DFT results

Crystal & Case & Method & Remark & Result \\
\hline
Hf$_{0.5}$Zr$_{0.5}$O$_2$ in the polar orthorhombic (Pca2₁) phase with anion-site N (3.12%) and compensating vacancies on 1.56% of the O sites & 0% biaxially strained (111) film, disorder represented by a single Hf$_{16}$Zr$_{16}$O$_{61}$N$_2$ SQS, concerted polarization flip via Pbcm as the oxygens pass between cations from one side of their plane to the other & r2SCAN+rVV10 & - & average volume per cation in the transition-state structure 33.15 Å^3; calculated band gap (at the transition state) 3.12 eV \\
wurtzite AlN co-doped with Be (8.33% of cation sites) and Ti (8.33% of cation sites) & 0 GPa, one Al$_{40}$Be$_4$Ti$_4$N$_{48}$ quasirandom supercell, spatially uniform +P to −P switching through P6_3/mmc & r2SCAN+rVV10 & - & average volume per cation in the transition-state structure 19.41 Å^3; c/a ratio at the transition state 1.284; calculated band gap (at the transition state) 1.47 eV \\
HfO$_2$ in the polar orthorhombic (Pca2₁) phase with anion-site C (3.12%) and compensating vacancies on 3.12% of the O sites & variable-cell relaxation to zero stress, Hf$_{32}$C$_2$O$_{60}$ supercell & r2SCAN+rVV10 & - & cell volume normalised by the number of cation sites 33.07 Å^3; mean anion polar displacement (fluorite reference) 0.280 angstrom \\
wurtzite ZnO co-doped with Li (16.7% of cation sites) and Ga (16.7% of cation sites) & stress-free, single Zn$_{32}$Li$_8$Ga$_8$O$_{48}$ special quasirandom structure, lowest-barrier path found without constraints for polarization reversal in 48 formula units & r2SCAN+rVV10 & - & average volume per cation in the transition-state structure 23.24 Å^3; c/a ratio at the transition state 1.597; calculated band gap (at the transition state) 1.14 eV \\
Ti-alloyed polar Pca2₁ HfO$_2$ with Ti on 12.5% of cation sites & ε = 0% (biaxial), (111) film, Hf$_{28}$Ti$_4$O$_{64}$ SQS supercell, uniform P reversal, spacer and polar layers trading places & r2SCAN+rVV10 & - & average volume per cation in the transition-state structure 33.99 Å^3; calculated band gap (at the transition state) 3.68 eV \\
NaCl-type GaN with 12.5% Zn and 12.5% Ge substitution on the cation sublattice & 0 GPa, Ga$_{36}$Zn$_6$Ge$_6$N$_{48}$ quasirandom supercell, single configuration & r2SCAN+rVV10 & - & cell volume normalised by the number of cation sites 18.76 Å^3 \\
wurtzite AlN co-doped with Li (8.33% of cation sites) and P (8.33% of cation sites) & stress-free, single Al$_{40}$Li$_4$P$_4$N$_{48}$ special quasirandom structure, lowest-barrier path found without constraints for polarization reversal in 48 formula units & r2SCAN+rVV10 & - & average volume per cation in the transition-state structure 20.95 Å^3; c/a ratio at the transition state 1.620; calculated band gap (at the transition state) 1.92 eV \\
ZrO$_2$ (polar orthorhombic Pca2₁) doped with Be on 3.12% of the cation sublattice and charge-balanced by vacancies on 1.56% of O sites & (111) film with ε$_{xx}$ = ε$_{yy}$ = +2% in the film plane, one Zr$_{31}$BeO$_{63}$ SQS supercell, all polar units switched together via the tetragonal phase & r2SCAN+rVV10 & - & average volume per cation in the transition-state structure 34.53 Å^3; calculated band gap (at the transition state) 4.34 eV \\
Sn-alloyed polar Pca2₁ Hf$_{0.5}$Zr$_{0.5}$O$_2$ with Sn on 6.25% of cation sites & (111)-oriented film at +2% biaxial strain, single Hf$_{15}$Zr$_{15}$Sn$_2$O$_{64}$ special quasirandom structure & r2SCAN+rVV10 & - & cell volume normalised by the number of cation sites 34.33 Å^3; mean anion polar displacement (fluorite reference) 0.248 angstrom; in-plane film stress, averaged over the two in-plane directions (tensile > 0) 5.8 GPa \\
polar o-Hf$_{0.5}$Zr$_{0.5}$O$_2$ co-doped on the cation sublattice with Sr (6.25%) and Ta (12.5%) & stress-free, one Hf$_{13}$Zr$_{13}$Ta$_4$Sr$_2$O$_{64}$ SQS, homogeneous ferroelectric reversal along the tetragonal-mediated path & r2SCAN+rVV10 & - & average volume per cation in the transition-state structure 33.92 Å^3; calculated band gap (at the transition state) 4.11 eV \\
Zr-substituted wurtzite AlN (cation-site fraction 6.25%) with compensating cation vacancies (cation-site fraction 2.08%) & (0001) film, +3% biaxial strain, Al$_{44}$Zr$_3$N$_{48}$ SQS cell, homogeneous polarization switching via the h-BN-like structure & r2SCAN+rVV10 & - & average volume per cation in the transition-state structure 19.52 Å^3; c/a ratio at the transition state 1.321; calculated band gap (at the transition state) 2.99 eV \\
tetragonal (P42/nmc) Hf$_{0.5}$Zr$_{0.5}$O$_2$ co-doped with La on 6.25% and Gd on 6.25% of the cation sites, with compensating vacancies on 3.12% of the O sites & 0 GPa, Hf$_{14}$Zr$_{14}$La$_2$Gd$_2$O$_{62}$ quasirandom supercell, single configuration & r2SCAN+rVV10 & - & cell volume normalised by the number of cation sites 34.10 Å^3 \\
wurtzite GaN alloyed with Gd at 33.3% of the cation sites & (0001) film, +2% biaxial strain, Ga$_{32}$Gd$_{16}$N$_{48}$ SQS cell, homogeneous polarization switching via the h-BN-like structure & r2SCAN+rVV10 & 4f levels left out & average volume per cation in the transition-state structure 26.59 Å^3; c/a ratio at the transition state 1.467; calculated band gap (at the transition state) 1.50 eV \\
planar-constrained hexagonal h-AlN with 16.7% of the cations replaced by Zn and 16.7% by Hf & ε$_{xx}$ = ε$_{yy}$ = +3% referred to the wurtzite phase's (0001) plane, one SQS realization, Al$_{32}$Zn$_8$Hf$_8$N$_{48}$ & r2SCAN+rVV10 & - & cell volume normalised by the number of cation sites 21.09 Å^3; ratio of the c to the a lattice parameter 1.343; in-plane film stress, averaged over the two in-plane directions (tensile > 0) -9.2 GPa \\
indium-doped HfO$_2$, antipolar orthorhombic phase (Pbca), 6.25% of cation sites doped, 1.56% of oxygen sites vacant as compensation & +2% biaxial strain relative to the polar phase's (001) plane, lowest-energy orientation for this phase, one Hf$_{30}$In$_2$O$_{63}$ SQS cell & r2SCAN+rVV10 & - & cell volume normalised by the number of cation sites 33.73 Å^3; in-plane film stress, averaged over the two in-plane directions (tensile > 0) 7.5 GPa \\
HfO$_2$ (polar orthorhombic Pca2₁) doped with Sc on 6.25% of the cation sublattice and charge-balanced by vacancies on 1.56% of O sites & (111) film with ε$_{xx}$ = ε$_{yy}$ = -1% in the film plane, one Hf$_{30}$Sc$_2$O$_{63}$ SQS supercell, all polar units switched together via the tetragonal phase & r2SCAN+rVV10 & - & average volume per cation in the transition-state structure 32.81 Å^3; calculated band gap (at the transition state) 4.47 eV \\